Task: estimate the LDA on r2SCAN+rVV10 geometries result for a Pca2_1 HfO2 (100) slab in vacuum (6 cation layers) (c as the polar axis, uptake of 1 NH3 per surface in a 25 Å² cell) (remark: not checked against measurements; sensitive to the arrangement of H).
Answer: magnitude of the difference between its faces' vacuum levels 1.15 eV

Task: estimate the rev-vdW-DF2 result for Cu(CH3N(CH3)CH2CH(CH2)O)(dmap) adsorbed on Al-terminated θ-CuAl2(001) (dmap: 1-dimethylamino-2-propoxide) (remark: a bond is so stretched that an adsorbate may be little more than its pieces).
Answer: longest C-O bond length within the adsorbate 1.43 Å, Cu-N bond length within the adsorbate 2.14 Å and longest C-N bond length within the adsorbate 1.50 Å

Task: estimate the HSE06 ΔSCF on r2SCAN geometries result for Ga-site W in monoclinic gallia (charge +3, on the Ga site with 6 O at 1.94 to 2.07 Å, atom: Ga with 6 O at 1.89 to 2.24 Å, 3.2 Å from the defect) (remark: such values missed their lab check, which had only other elements).
Answer: core-level Ga 2p binding-energy shift (relative to the same site in the perfect crystal) 1.43 eV and core-level Ga 2p binding-energy shift (relative to the mean over Ga's sites in the perfect crystal) 1.39 eV

Task: estimate the rev-vdW-DF2//r2SCAN+rVV10 result for the reaction Si2Cl6 → Si(SiCl3)Cl2* + Cl* on bare TiN(100) (1.16 nm² cell) (remark: r2SCAN+rVV10 missed its lab check on barriers; a lower path may exist; an unconfirmed saddle; the adsorbed molecule has a nearly broken bond).
Answer: activation barrier (from the adsorbed state) 0.23 eV

Task: estimate the transition-state theory on optB88-vdW//r2SCAN+rVV10 result for MoO2Cl2 adsorbed on a full inhibitor layer of bis(dimethylamino)dimethylsilane (bound by SiMe2(NMe2)2 → SiC4H12N* + C2H6N*; 1.3 per nm²), less one molecule per cell, on bare tungsten(110) (A = 1.48 nm² per cell) (remark: not checked against measurements; with estimated vibrations).
Answer: Arrhenius activation energy of molecular desorption (400 °C) 3.89 eV, log10 of the rate constant of molecular desorption in s⁻¹ (250 °C) -19.5, log10 of the rate constant of molecular desorption in s⁻¹ (400 °C) -11.1 and log10 of the rate constant of molecular desorption in s⁻¹ (550 °C) -5.8

Q: What does HSE06 hybrid DFT give for N on O's site next to interstitial H in rutile SnO2 (P42/mnm) (charge +1, spin 1/2, about Cs symmetry, nucleus: O with 3 Sn at 2.06 to 2.07 Å, 2.93 Å from the atom with the most spin, mean of 2 alike) (remark: a lower, rearranged state exists)?
A: The isotropic ¹⁷O hyperfine coupling a is -0.32 MHz, the axial ¹⁷O hyperfine coupling b (A∥ = a + 2b) is -1.61 MHz, the quadrupole coupling eQVzz/h of ¹⁷O is 6.43 MHz, the field-gradient asymmetry η is 0.12, the net spin on the atom (in its Voronoi cell) is 0.006 electrons and the net p spin on the atom (in its PAW sphere) is 0.005 electrons.

Task: estimate the r2SCAN+rVV10 result for the reaction Si-H + HBr → Si-Br + H2 of one molecule with one Si-H bond in SiN:H (amorphous, H content 20 at.%, model Si44N62H26) (at one 1.47 Å bond picked as typical, with the attacked Si bonded to 1 H and 3 N, and the leaving H to 1 Si, with the molecule beside it, before it reacts) (remark: the glass is a bond-switching model).
Answer: Bader charge of the attacked Si 2.98 e, Bader charge of the leaving H -0.68 e, Bader charge of the molecule's Br -0.08 e and Bader charge of the transferred H 0.08 e

Q: What does r2SCAN meta-GGA give for As substituting for Si at the coincidence interface of B20 CoSi(001) with Ta-terminated WC-type TaN(0001) (one solute per 1.54 nm² of interface, lattice-matched at 8:21 surface cells with a 0° twist, mismatch strain of -0.5% and -1.5% taken up by TaN) (remark: not checked against measurements; an idealized interface, with no sites tried inside the TaN; the host has moments that may be an artifact; the interface was relaxed in a higher electronic state)?
A: The segregation energy from a substitutional site in bulk CoSi (negative if bound) (most stable site) is -0.63 eV.

Task: estimate the r2SCAN ΔSCF on r2SCAN+rVV10 geometries result for an F atom (in FN; bonded to N) of reacted NF3 (split into FN (on Ir) and 2 × F (on Ir)) on clean (111) surface of iridium (adsorbed at a surface density of 0.98 × 10¹⁴ per cm²) (remark: its lab check passed, but had no case like this; other products may be lower).
Answer: core-level F 1s binding energy (from the Fermi level, calibrated to one measured line) 683.99 eV

Task: estimate the r2SCAN meta-GGA result for an In atom (with a share of the trapped electrons; neighbours O at 2.10, 2.26, 2.31, 2.42 and 2.53 Å; nearest metal Zn at 2.70 Å; 2.94 Å from the defect) at interstitial H (charge -1; as a hydroxyl; nearest metals Zn at 2.5 Å, In at 2.9 Å, Ga at 3.3 Å, Ga at 3.4 Å and Zn at 3.6 Å) in low-density non-crystalline InGaZnO4 (mass density 4.75 g/cm³) (remark: a learned potential made the glass; it may ionize in a larger cell; metals trap two of the electrons, and in HSE06 such forms are almost never as stable as charge +1).
Answer: gain of s electrons in the atom's sphere (relative to the same atom without the defect) 0.12

Q: What does rev-vdW-DF2 give for AlH2(acac) adsorbed on Al/Co-terminated CoAl(110) (acac: acetylacetonate) (remark: this method missed its lab check on binding energies; some starts fell apart, so it may be short-lived)?
A: The harmonic free energy of adsorption at 10 Pa (200 °C) is -2.11 eV, the harmonic free energy of adsorption at 10 Pa (300 °C) is -1.83 eV and the harmonic free energy of adsorption at 10 Pa (400 °C) is -1.55 eV.

Task: estimate the PBEsol + Landauer transport result for O solute at the (20-21)[1-210] STGB in hcp Ru (interstitial solute, areal density 1.39 nm⁻²) (remark: the same calculation in r2SCAN missed its lab check on pure metals' clean boundaries; may not be converged).
Answer: specific resistance added to the clean boundary's 0.055 fΩ m², specific resistance 0.527 fΩ m², mean electron reflection probability 44.1 % and Landauer conductance per area 0.8355 ×10¹⁵ S/m²

Q: What does rev-vdW-DF2 on r2SCAN+rVV10 geometries give for Na adatom on a free-standing 1H-MoS2 monolayer with a V_S2 column vacancy (top and bottom S of the same column missing) (remark: the same calculation in r2SCAN+rVV10 missed its lab check)?
A: The binding energy (at its deepest site, against the free atom, positive if bound) is 2.14 eV, the energy relative to the free atom (at the transition state for passing through) is 4.09 eV, the energy relative to an adatom on the pristine sheet (at its deepest site) is -0.95 eV and the energy relative to an adatom on the pristine sheet (at the transition state for passing through) is 5.27 eV.

Q: What does r2SCAN-D4//ωB97X-D3(BJ) give for the gas-phase dissociative electron attachment e⁻ + Sn(OMe)4 → Sn(OMe)3 + OCH3⁻ (remark: not checked against measurements)?
A: The thermochemical threshold energy at 0 K is 1.34 eV.

Task: estimate the transition-state theory on rev-vdW-DF2//r2SCAN+rVV10 result for the reaction C5H13O2Si* → C3H7* + C2H6O2Si* at a full inhibitor layer of trimethoxy(propyl)silane (bound by Si(nPr)(OMe)3 → SiC5H13O2* + CH2O* + ½ H2; 2.0 per nm²) on bare Mo(110) (1.54 nm² cell) (remark: r2SCAN+rVV10 missed its lab check on layers' densities and losses; a higher saddle may lie on the way; other bonds change too; the product can fall back, so it assumes a further step that takes 1 s; the products may lie far above their lowest places).
Answer: log10 of the net rate per site in s⁻¹, ignoring competing reactions (150 °C) -3.4, log10 of the net rate per site in s⁻¹, ignoring competing reactions (250 °C) -2.8, log10 of the net rate per site in s⁻¹, ignoring competing reactions (350 °C) -2.3 and log10 of the net rate per site in s⁻¹, ignoring competing reactions (450 °C) -2.0

Task: estimate the a collision-limit estimate on PBE0-D3(BJ) result for the gas-phase reaction GaH2Cl → GaH2 + Cl (remark: not checked against measurements).
Answer: log10 of an upper bound on the high-pressure rate constant in s⁻¹ (200 °C) -32.2, log10 of an upper bound on the high-pressure rate constant in s⁻¹ (300 °C) -23.7 and log10 of an upper bound on the high-pressure rate constant in s⁻¹ (400 °C) -17.8